LAK on r2SCAN geometries run on a-InGaO (In:Ga = 2:1), In atom (bonded to 6 O; to 5 O without the defect; 3.85 Å from the defect) at interstitial H (charge -1; as H on metal; nearest metals Ga at 1.6 Å, In at 2.5 Å, In at 2.8 Å, In at 3.0 Å and Ga at 3.2 Å) (remark: such values missed their lab check, which had only other elements; a learned potential made the glass; usually not the lowest form at this charge) finished: indium-115 quadrupolar coupling C_Q = 164 MHz
HSE06 on r2SCAN geometries run on a-InZnO (In:Zn = 5:1), In atom (bonded to 6 O at 2.05 to 2.28 Å), defect-free, melt-quenched sample 6 (remark: such values missed their lab check, which had only other elements; a learned potential made the glass) finished: indium-115 quadrupolar coupling C_Q = 196 MHz